Calculated properties

Within r²SCAN, Sr₂Co₂As₂N [C2/m] is found to have a stiffness coefficient c46 of 8.2 GPa.
Within r²SCAN, MnFe₆Ge₆ [P6/mmm] is found to have an interband imaginary permittivity ε″ at 0.5 eV of 57, an interband imaginary permittivity ε″ at 0.75 eV of 41, an interband imaginary permittivity ε″ at 1 eV of 43, an interband imaginary permittivity ε″ at 1.25 eV of 31, an interband imaginary permittivity ε″ at 1.5 eV of 24 and an interband imaginary permittivity ε″ at 2 eV of 18.
Within r2SCAN+rVV10, C₁₆H₁₈Cu₃N₂O₁₈P₄ [P-1] is found to have an occupation n_2p per C atom of 2.7, a VBM-referenced center of mass of the occupied C 2p partial DOS of -5.32 eV, an occupation n_3p per P atom of 1.3, a VBM-referenced center of mass of the occupied P 3p partial DOS of -5.83 eV, an occupation n_2p per O atom of 4.9 and a VBM-referenced center of mass of the occupied O 2p partial DOS of -3.71 eV.
La₂VN₂ [C2/m] was studied in r²SCAN, where its V/N equals 17.7 A^3/atom.